We ran LC-ωPBE-D3(BJ)/SMD//B3LYP-D4 on the aqueous cleavage of the Si-O bond of Si(OH)3-OH by H3PO4 (no further explicit waters, etchant at 1 mol/L, an alternative to the lowest path found, associative path) (remark: this method missed its lab check) and found that its Gibbs free energy barrier at 25 °C (largest rise from the reactants or any preceding minimum) is 57.0 kJ mol⁻¹.
We ran ωB97M-V/SMD//B3LYP-D4 on HF2⁻-mediated Si–O bond scission in the SiO2 model cluster Si(OH)2F-OSi(OH)3 in water (1 M etchant, no further explicit water, associative path) (remark: this method missed its lab check; with so few waters the barrier may be far off) and found that its Gibbs free energy barrier at 25 °C (largest rise from the reactants or any preceding minimum) is 37.7 kJ mol⁻¹, its log10 of the per-bond transition state theory rate in s⁻¹ at 25 °C in 1 M etchant is 6.2 and its log_10 of the per-bond second-order Eyring rate constant (M⁻¹ s⁻¹) at 25 °C in the dilute limit is 9.1.
We ran ωB97M-V/SMD//B3LYP-D4 on hydrolytic Si–H bond scission in Si(SiH3)F2–H promoted by the acid H3O⁺ in aqueous solution (silicon cluster model) (associative pathway, 3 additional explicit waters, etchant concentration 1 mol/L) (remark: this method missed its lab check; probably too high, as the hydronium must stay beside the bond) and found that its Gibbs free energy barrier at 25 °C (largest rise from the reactants or any preceding minimum) is 101.9 kJ mol⁻¹, its log10 of the per-bond transition state theory rate in s⁻¹ at 25 °C in 1 M etchant is -5.1 and its log_10 of the per-bond second-order Eyring rate constant (M⁻¹ s⁻¹) at 25 °C in the dilute limit is -5.1.
We ran LC-ωPBE-D3(BJ)/SMD//B3LYP-D4 on aq. H2SO5 oxidation of SiH(GeH3)(OH)-GeH3 (Si-Ge bond, SiGe cluster model) (microsolvated by 3 additional waters, 1 M etchant with its components preassociated, oxidation via a stepwise route) (remark: this method missed its lab check; ωB97M-V's barriers for Ge and SiGe are far above those from measured etch rates) and found that its Gibbs free energy barrier at 25 °C (largest rise from the reactants or any preceding minimum) is 109.7 kJ mol⁻¹ and its log10(k_Eyring/s⁻¹) per bond at 25 °C with 1 mol/L pre-associated etchant is -6.4.
We ran LC-ωPBE-D3(BJ)/SMD//B3LYP-D4 on rupture of the Si–O linkage of Si(OSiH3)3-OSiH3 (a molecular model of SiO2) on attack by HF together with HCl in water (associative route in 1 M pre-associated etchant with 3 extra explicit solvent waters, an alternative to the lowest-lying route located) (remark: this method missed its lab check) and found that its Gibbs free energy barrier at 25 °C (largest rise from the reactants or any preceding minimum) is 80.6 kJ mol⁻¹.
We ran ωB97M-V/C-PCM//B3LYP-D4 on the SiF3-SiH(SiH3)2 + CH3CO3H reaction (aqueous Si-Si oxidation, cluster model of Si) (3 extra explicit H2O, [etchant] = 1 M, multistep oxidation pathway) (remark: this method missed its lab check) and found that its Gibbs free energy barrier at 25 °C (largest rise from the reactants or any preceding minimum) is 62.6 kJ mol⁻¹ and its log10 of the per-bond transition state theory rate in s⁻¹ at 25 °C in 1 M etchant is 1.8.
When HF-mediated Si-O bond rupture of Si(C(CH3)3)(OH)2-OSiH3 with H3O⁺ in aqueous solution, a cluster model of a low-dielectric-constant film or silane monolayer (associative route in 1 M pre-associated etchant with 3 extra explicit solvent waters, an alternative to the lowest-lying route located) is calculated with ωB97M-V/SMD//B3LYP-D4 (remark: this method missed its lab check), the Gibbs free energy barrier at 25 °C (largest rise from the reactants or any preceding minimum) is 75.6 kJ mol⁻¹.
We ran LC-ωPBE-D3(BJ)/SMD//B3LYP-D4 on the aqueous oxidation of the Si-Sb bond of SiH2(OH)-SbH2 (a cluster model of antimony-doped silicon) by H2O2 with HF (3 additional explicit water molecules, 1 M preassociated etchant, single-step oxidation) (remark: this method missed its lab check) and found that its Gibbs free energy barrier at 25 °C (largest rise from the reactants or any preceding minimum) is 103.3 kJ mol⁻¹ and its log10(k_Eyring/s⁻¹) per bond at 25 °C with 1 mol/L pre-associated etchant is -5.3.
When H3O⁺-assisted cleavage of the Si–O bond by H3PO4 in water for the Si(OSiH3)2(OH)-OSiH3 cluster model of SiO2 (extra explicit H2O: 3, etchant: 1 mol/L, preassociated, mechanism: associative) is calculated with ωB97M-V/SMD//B3LYP-D4 (remark: this method missed its lab check), the Gibbs free energy barrier at 25 °C (largest rise from the reactants or any preceding minimum) is 78.7 kJ mol⁻¹ and the log10(k_Eyring/s⁻¹) per bond at 25 °C with 1 mol/L pre-associated etchant is -1.0.
When the Si–B scission in SiH2(OH)–BH3⁻ by NH2O⁻ in aqueous solution (cluster model for boron-doped Si) (adduct-free direct pathway, 1 M etchant, 3 added explicit waters) is calculated with LC-ωPBE-D3(BJ)/SMD//B3LYP-D4 (remark: this method missed its lab check; continuum solvation is poor at so high a charge), the Gibbs free energy barrier at 25 °C (largest rise from the reactants or any preceding minimum) is 127.5 kJ mol⁻¹ and the log10 of the per-bond transition state theory rate in s⁻¹ at 25 °C in 1 M etchant is -9.5.
When H2PO4⁻-assisted hydrolysis of the Si–O bond in SiF3-OSiH3 (SiO2 cluster model) in aqueous solution (associative pathway, 3 additional explicit waters, etchant concentration 1 mol/L) is calculated with ωB97M-V/C-PCM//B3LYP-D4 (remark: this method missed its lab check; another of the molecules may react from a side branch more easily), the Gibbs free energy barrier at 25 °C (largest rise from the reactants or any preceding minimum) is 48.7 kJ mol⁻¹ and the log10 of the per-bond transition state theory rate in s⁻¹ at 25 °C in 1 M etchant is 4.3.
When aqueous-phase rupture of the Sn–O linkage by HF in a tin-oxo photoresist modeled as the cluster Sn(OH)3-OSn(OH)2CH3 (3 additional explicit water molecules, 1 M etchant, alternative to the lowest pathway found, incoming group binds to the metal first) is calculated with ωB97M-V/SMD//B3LYP-D4 (remark: this method missed its lab check; the metal has fewer neighbors than in many solids, so may react far more easily than its film; the metal may hold too few waters; ωB97M-V's barriers on metals are below measured ones; forms with a further bridge, which can be much lower, were left out), the Gibbs free energy barrier at 25 °C (largest rise from the reactants or any preceding minimum) is 38.0 kJ mol⁻¹.
When the breaking of the Si-N bond by HF2⁻(aq) in SiN_x modeled as the cluster Si(OH)3-NHSiH3 (extra explicit waters: 6, etchant: 1 M, mechanism: associative, path: alternative to the lowest found) is calculated with ωB97M-V/C-PCM//B3LYP-D4 (remark: this method missed its lab check; ωB97M-V's Si-N barriers are far below those from measured etch rates), the Gibbs free energy barrier at 25 °C (largest rise from the reactants or any preceding minimum) is 57.1 kJ mol⁻¹.
When the oxidative attack of aqueous HO2⁻ on the Ge–Sn bond of the GeF3–SnH3 cluster model of GeSn (3 further explicit waters, etchant at 1 mol/L, a second alternative to the lowest path found, multistep oxidation) is calculated with r2SCAN-D4/SMD//B3LYP-D4 (remark: this method missed its lab check; rough, as a constrained structure stands in for a saddle), the Gibbs free energy barrier at 25 °C (largest rise from the reactants or any preceding minimum) is 57.9 kJ mol⁻¹.
When silicon–carbon bond rupture by HF together with a second HF in water for the Si(OSiH3)2(OH)–CH3 cluster representing a low-k organosilicate (associative route in 1 M pre-associated etchant with 3 extra explicit solvent waters, an alternative to the lowest-lying route located) is calculated with ωB97M-V/C-PCM//B3LYP-D4 (remark: this method missed its lab check), the Gibbs free energy barrier at 25 °C (largest rise from the reactants or any preceding minimum) is 187.4 kJ mol⁻¹.
We ran PBE0-D3(BJ)/SMD//B3LYP-D4 on the Si-O bond-breaking step in wet etching of Sn silicate by aqueous HF (cluster model SiF3-OSn(OH)3) (associative pathway, 3 additional explicit waters, etchant concentration 1 mol/L) (remark: this method missed its lab check; the metal has fewer neighbors than in many solids, so may react far more easily than its film; the metal may hold too few waters; forms with a further bridge, which can be much lower, were left out) and found that its Gibbs free energy barrier at 25 °C (largest rise from the reactants or any preceding minimum) is 27.5 kJ mol⁻¹ and its log10 of the per-bond transition state theory rate in s⁻¹ at 25 °C in 1 M etchant is 8.0.
When water-induced Ge–Si bond scission in aqueous GeH2(SiH3)-SiH3 (a molecular model of SiGe) (alternative direct route with no adduct rather than the lowest route found, in neat water with 6 additional explicit waters) is calculated with ωB97M-V/C-PCM//B3LYP-D4 (remark: this method missed its lab check; rough, as a constrained structure stands in for a saddle; ωB97M-V's barriers for Ge and SiGe are far above those from measured etch rates), the Gibbs free energy barrier at 25 °C (largest rise from the reactants or any preceding minimum) is 206.2 kJ mol⁻¹.
When the aqueous oxidation of the Si-H bond of Si(SiH3)(OH)2-H (a cluster model of silicon) by H2O2 with F⁻ (3 extra explicit water molecules, etchant 1 M with components pre-complexed, non-lowest alternative, multi-step oxidation) is calculated with r2SCAN-D4/SMD//B3LYP-D4 (remark: this method missed its lab check), the Gibbs free energy barrier at 25 °C (largest rise from the reactants or any preceding minimum) is 55.5 kJ mol⁻¹.
We ran PBE0-D3(BJ)/SMD//B3LYP-D4 on NH3-facilitated water attack on cluster-modeled WO3 (WO2(OH)-OWO2OH) with W-O bond rupture in an aqueous medium (hydrolytic pathway, 1 M etchant, 3 added explicit waters) (remark: this method missed its lab check; the vibrations don't confirm a saddle; the metal has fewer neighbors than in many solids, so may react far more easily than its film; the metal may hold too few waters; ωB97M-V's barriers on metals are below measured ones; forms with a further bridge, which can be much lower, were left out) and found that its Gibbs free energy barrier at 25 °C (largest rise from the reactants or any preceding minimum) is 50.2 kJ mol⁻¹ and its log10 of the per-bond transition state theory rate in s⁻¹ at 25 °C in 1 M etchant is 4.0.
We ran LC-ωPBE-D3(BJ)/SMD//B3LYP-D4 on the breaking of the Ge-H bond by aqueous NH2O⁻ in germanium modeled as the cluster Ge(GeH3)3-H (extra explicit waters: 3, etchant: 1 M, mechanism: associative, path: alternative to the lowest found) (remark: this method missed its lab check; the vibrations don't confirm a saddle; ωB97M-V's barriers for Ge and SiGe are far above those from measured etch rates) and found that its Gibbs free energy barrier at 25 °C (largest rise from the reactants or any preceding minimum) is 129.5 kJ mol⁻¹.
When the aqueous cleavage of the Si-Ge bond of Si(OH)-Ge at a corner of a ten-atom cage cut from silicon and capped with H, as on a (111) face, with Si elsewhere (a cluster model of SiGe) by OH⁻ (adduct-free direct pathway, 1 M etchant, 3 added explicit waters) is calculated with ωB97M-V/SMD//B3LYP-D4 (remark: this method missed its lab check; ωB97M-V's barriers for Ge and SiGe are far above those from measured etch rates), the Gibbs free energy barrier at 25 °C (largest rise from the reactants or any preceding minimum) is 59.5 kJ mol⁻¹, the log10 of the per-bond transition state theory rate in s⁻¹ at 25 °C in 1 M etchant is 2.4 and the log_10 of the per-bond second-order Eyring rate constant (M⁻¹ s⁻¹) at 25 °C in the dilute limit is 5.5.
We ran ωB97M-V/SMD//B3LYP-D4 on bond-breaking attack by aqueous HF, with H3O⁺ present, on the Zr–O bond of the Zr-silicate model cluster ZrF3–OSi(OH)3 (3 extra explicit H2O, [etchant] = 1 M (pre-associated), not the lowest path found, metal first coordinates the incoming group) (remark: this method missed its lab check; the metal has fewer neighbors than in many solids, so may react far more easily than its film; the metal may hold too few waters; ωB97M-V's barriers on metals are below measured ones; forms with a further bridge, which can be much lower, were left out) and found that its Gibbs free energy barrier at 25 °C (largest rise from the reactants or any preceding minimum) is 28.2 kJ mol⁻¹.
When the oxidative attack of aqueous ClO⁻ on the Si–Ge bond of the SiH3–GeH3 cluster model of SiGe (single-step oxidation in 1 M etchant, 3 extra water molecules treated explicitly) is calculated with LC-ωPBE-D3(BJ)/SMD//B3LYP-D4 (remark: this method missed its lab check; only the oxidant's O transfer was searched, and its Cl transfer may be much faster; ωB97M-V's barriers for Ge and SiGe are far above those from measured etch rates), the Gibbs free energy barrier at 25 °C (largest rise from the reactants or any preceding minimum) is 84.4 kJ mol⁻¹ and the log10 of the per-bond transition state theory rate in s⁻¹ at 25 °C in 1 M etchant is -2.0.
We ran r2SCAN-D4/SMD//B3LYP-D4 on the aqueous cleavage of the Ga-As bond of Ga(OH)2(H2O)-AsH2 (a cluster model of GaAs) by HCl (3 further explicit waters, etchant at 1 mol/L, its parts already together, a path on which the metal first binds the new group) (remark: this method missed its lab check; the metal has fewer neighbors than in many solids, so may react far more easily than its film; the metal may hold too few waters; ωB97M-V's barriers on metals are below measured ones) and found that its Gibbs free energy barrier at 25 °C (largest rise from the reactants or any preceding minimum) is 68.1 kJ mol⁻¹ and its log10(k_Eyring/s⁻¹) per bond at 25 °C with 1 mol/L pre-associated etchant is 0.9.
We ran ωB97M-V/SMD//B3LYP-D4 on the aqueous oxidation of the Ge-Ge bond of Ge(OH)F2-GeH3 (a cluster model of germanium) by HO2⁻ (3 further explicit waters, etchant at 1 mol/L, multistep oxidation) (remark: this method missed its lab check; B3LYP-D4 and ωB97M-V disagree, so the saddle may be misplaced; probably too high, as this functional overestimates saddles with a long O-O bond; ωB97M-V's barriers for Ge and SiGe are far above those from measured etch rates) and found that its free energy of activation ΔG_act (25 °C, max. rise from reactants or any prior minimum, even off-path) is 89.1 kJ mol⁻¹, its log10 of the per-bond transition state theory rate in s⁻¹ at 25 °C in 1 M etchant is -2.8 and its log_10 of the per-bond second-order Eyring rate constant (M⁻¹ s⁻¹) at 25 °C in the dilute limit is 4.6.
When the aqueous cleavage of the Si-O bond of Si(OH)3-OAs(OH)2 (a cluster model of arsenic-doped oxide) by water (helped by NH3) (3 further explicit waters, etchant at 1 mol/L, associative path) is calculated with ωB97M-V/C-PCM//B3LYP-D4 (remark: this method missed its lab check), the Gibbs free energy barrier at 25 °C (largest rise from the reactants or any preceding minimum) is 53.7 kJ mol⁻¹ and the log10 of the per-bond transition state theory rate in s⁻¹ at 25 °C in 1 M etchant is 3.4.
When OH⁻-mediated Zr–O bond scission in the ZrO2 model cluster Zr(OH)3-OZr(OH)3 in water (hydrolytic pathway, 1 M etchant, 3 added explicit waters) is calculated with ωB97M-V/C-PCM//B3LYP-D4 (remark: this method missed its lab check; the metal has fewer neighbors than in many solids, so may react far more easily than its film; the metal may hold too few waters; ωB97M-V's barriers on metals are below measured ones; forms with a further bridge, which can be much lower, were left out), the Gibbs free energy barrier at 25 °C (largest rise from the reactants or any preceding minimum) is 49.0 kJ mol⁻¹ and the log10 of the per-bond transition state theory rate in s⁻¹ at 25 °C in 1 M etchant is 4.2.
We ran ωB97M-V/C-PCM//B3LYP-D4 on the aqueous oxidation of the Si-H bond of Si(OH)-H on an edge of a ten-atom cage cut from silicon and capped with H, as on a (100) face (a cluster model of silicon) by H2O2 with NH3 (3 further explicit waters, etchant at 1 mol/L, its parts already together, multistep oxidation) (remark: this method missed its lab check; probably too high, as this functional overestimates saddles with a long O-O bond) and found that its Gibbs free energy barrier at 25 °C (largest rise from the reactants or any preceding minimum) is 83.1 kJ mol⁻¹ and its log10(k_Eyring/s⁻¹) per bond at 25 °C with 1 mol/L pre-associated etchant is -1.8.
We ran LC-ωPBE-D3(BJ)/SMD//B3LYP-D4 on OH⁻-mediated Si–O bond scission in the SiO2 model cluster Si(OSiH3)F2-OSiH3 in water (associative pathway, 6 additional explicit waters, etchant concentration 1 mol/L) (remark: this method missed its lab check) and found that its Gibbs free energy barrier at 25 °C (largest rise from the reactants or any preceding minimum) is 64.0 kJ mol⁻¹ and its log10 of the per-bond transition state theory rate in s⁻¹ at 25 °C in 1 M etchant is 1.6.
We ran LC-ωPBE-D3(BJ)/SMD//B3LYP-D4 on aqueous-phase scission by H3PO4 of the In–O linkage in the [In(OH)3–OSi(OH)3]⁻ cluster representing a silicate of indium (3 additional explicit water molecules, 1 M etchant, alternative to the lowest pathway found, incoming group binds to the metal first) (remark: this method missed its lab check; a structure keeps a stray imaginary mode; the metal has fewer neighbors than in many solids, so may react far more easily than its film; the metal may hold too few waters; ωB97M-V's barriers on metals are below measured ones; forms with a further bridge, which can be much lower, were left out) and found that its Gibbs free energy barrier at 25 °C (largest rise from the reactants or any preceding minimum) is 47.3 kJ mol⁻¹.
We ran DLPNO-CCSD(T)/CBS//B3LYP-D4 plus ωB97M-V/SMD solvation on hydrolytic cleavage of the silicon–carbon bond of the low-k organosilicate model compound Si(OH)3-CH3 by H3O⁺ in aqueous acid (dissociative route in 1 M etchant with 2 extra explicit solvent waters) (remark: this method missed its lab check; probably too high, as the hydronium must stay beside the bond) and found that its Gibbs free energy barrier at 25 °C (largest rise from the reactants or any preceding minimum) is 170.8 kJ mol⁻¹ and its log10 of the per-bond transition state theory rate in s⁻¹ at 25 °C in 1 M etchant is -17.1.
When the aqueous oxidation of the Si-Si bond of Si(OH)3-SiH2CH3 (a cluster model of carbon-doped silicon) by H2O2 (3 further explicit waters, etchant at 1 mol/L, multistep oxidation) is calculated with ωB97M-V/C-PCM//B3LYP-D4 (remark: this method missed its lab check), the Gibbs free energy barrier at 25 °C (largest rise from the reactants or any preceding minimum) is 101.9 kJ mol⁻¹ and the log10 of the per-bond transition state theory rate in s⁻¹ at 25 °C in 1 M etchant is -5.1.